Computed values

[DLPNO-CCSD(T)/CBS//B3LYP-D4 plus ωB97M-V/SMD solvation] Ge–O scission in Ge(OH)3-OH(aq) by F⁻(aq), extra explicit waters: 3, etchant: 1 M, mechanism: associative (remark: this method missed its lab check; the change with temperature is unreliable): log10 of the Eyring rate constant per bond (s⁻¹) at 80 °C and 1 M etchant = -1.4
[r2SCAN] amorphous In2O3, O atom (bonded to 4 In; 3.23 Å from the defect) at an O vacancy (charge 0; the missing O was bonded to 3 In; nearest metals In at 1.5 Å, In at 2.0 Å, In at 2.3 Å, In at 3.4 Å and In at 3.6 Å) (remark: such values missed their lab check; a learned potential made the glass; it may ionize in a larger cell): C_Q (e²qQ/h) of ¹⁷O = -3.16 MHz, quadrupole asymmetry parameter η = 0.89
[r2SCAN ΔSCF on r2SCAN+rVV10 geometries] bare Cu(111), Br atom (bonded to 3 Cu of the surface) of adsorbed atomic Br, coverage 1.14 per nm²: bromine 3d5/2 electron binding energy below the Fermi level after calibration against a single experimental peak = 68.74 eV
[r2SCAN-D4//PBE0-D3(BJ)] gas-phase reaction PH2(OtBu) → PH + tBuOH (remark: not checked against measurements; the products need a change of spin): Δ‡H at 298 K (one step) = 245.5 kJ/mol
[CCSD(T)//PBE0-D3(BJ)] gas-phase reaction SnH3(OEt) → SnH2 + EtOH (remark: not checked against measurements): ΔH(298 K) of reaction = 89.9 kJ/mol
[HSE06 (partly with r2SCAN force constants) + T-matrix and Boltzmann transport] cubic diamond (C), Al_{C} center, -1 charge state, 1 × 10²⁰ defects per cm³, excluding phonon scattering by free carriers (remark: the same calculation in r2SCAN missed its lab check on dopants that give free carriers): average phonon-defect scattering rate at 4 THz due to the mass difference only = 0.067 ns⁻¹, average phonon-defect scattering rate at 6 THz due to the mass difference only = 0.39 ns⁻¹, average phonon-defect scattering rate at 8 THz due to the mass difference only = 1.5 ns⁻¹, average phonon-defect scattering rate at 12 THz due to the mass difference only = 16 ns⁻¹, average phonon-defect scattering rate at 16 THz due to the mass difference only = 92 ns⁻¹, average phonon-defect scattering rate at 24 THz due to the mass difference only = 55 ns⁻¹
[transition-state theory on ωB97M-V//r2SCAN+rVV10] α-cristobalite SiO2(101) with 4.9 single silanols per nm², reaction O-[C3H9Si]* + Ru(EtCp)2 → O-Ru(EtCp)* + [C3H9Si]EtCp (Ru(EtCp)2 = bis(ethylcyclopentadienyl)ruthenium) at a full inhibitor layer of (dimethylamino)trimethylsilane (bound by SiMe3(NMe2) + H* → SiC3H9* + C2H7N; 2.5 per nm²), less one molecule per cell,, 1.63 nm² cell, gas at 10 Pa (remark: not checked against measurements; a higher saddle may lie on the way; from a constrained structure, not a true saddle; the separated products may be too high; with estimated vibrations): log10(r_net / s⁻¹) per site at 150 °C, competing reactions neglected = -39.6, log10(r_net / s⁻¹) per site at 250 °C, competing reactions neglected = -32.7, log10(r_net / s⁻¹) per site at 350 °C, competing reactions neglected = -27.9
[scalar-relativistic Hartree-Fock] isolated neutral Sr–La atom pair, ΔE = E_pair − ΣE_atom, lowest electronic state identified (remark: not checked against measurements): interatomic potential energy U(r) at r = 1.4 Å = 68.44 eV, interatomic potential energy U(r) at r = 1.5 Å = 49.23 eV, interatomic potential energy U(r) at r = 1.6 Å = 35.83 eV, interatomic potential energy U(r) at r = 1.8 Å = 19.06 eV, interatomic potential energy U(r) at r = 2 Å = 10.23 eV, interatomic potential energy U(r) at r = 2.2 Å = 5.543 eV
[RPBE//rev-vdW-DF2] the reaction hfac* + HCOOH* → Hhfac* + HCOO* on Ru(0001), Hhfac: hexafluoroacetylacetone (enol), hfac: hexafluoroacetylacetonate (remark: not checked against measurements): reaction energy for separately adsorbed reactants and products = -0.49 eV
[LDA] wurtzite AlN with Gd on 8.33% of the cation sites, (0001) film at -3% biaxial strain, one quasi-random Al44Gd4N48 cell, lowest unconstrained path found for polarization reversal in 48 formula units (remark: not checked against measurements): energy barrier to polarisation reversal, ΔE_b = 77.7 meV per formula unit
[CCSD(T)//ωB97X-D3(BJ)] gas-phase DEA reaction SiOCl(OH) + e⁻ → SiO(OH)⁻ + Cl (remark: not checked against measurements): 0 K thermochemical threshold energy = 1.89 eV
[ωB97M-V//ωB97X-D3(BJ)] gas-phase dissociative ionization e⁻ + AlBr3(SMe2) → AlBr2(SMe2) + Br⁺ + 2 e⁻ (remark: not checked against measurements): 0 K thermochemical threshold energy = 16.22 eV